DFT results

[DFT-HSE06] tetragonal WNi₂Al intermetallic (P4/mmm): near-Fermi-level density of states (DOS, window half-width ≈ 0.2 eV) = 0.616 states/eV per atom, mean Fermi speed = 5.177 10⁵ m/s
[DFT-r2SCAN] monoclinic gallium antimonate (P2/c): average nearest-neighbor distance around Ga (CN = 6) = 1.982 Å
[DFT-PBEsol] tetragonal lanthanum cobalt gallium boride (LaCo₂Ga₂B) (P4/mmm), under +3.38% shear between [100] and [001] (remark: without LO-TO splitting): highest Γ-point phonon frequency = 560 1/cm
[SevenNet-l3i5 (machine-learned potential)] tetragonal SrMgAgSn₂ intermetallic (I4̄m2), +3% uniaxial deformation along [001] (remark: without LO-TO splitting): highest Γ-point phonon frequency = 199 1/cm